Computed values

Ta2Co3Cu3(010) surface in Cm, no. 8, film 7.2 angstroms in thickness | PBEsol | surface formation energy: 2.82 J/m²
Ca5Ag4Zn in P4/mmm, (101) surface, 14.3 Å film | BEEF-vdW | vacuum work function: 3.40 eV
Zr3Nb2N5(100) surface in C2/m, no. 12, film 4.6 angstroms in thickness | r2SCAN+D3(BJ)-ATM+SOC (remark: doubtful: it includes the strain energy of another functional's geometry) | surface formation energy: 2.80 J/m²
CoAl2 in P4/mmm, no. 123, Zn_Al, 1/16 substitution | LDA | DOS within ~0.4 eV of E_F: 0.447 states/eV per atom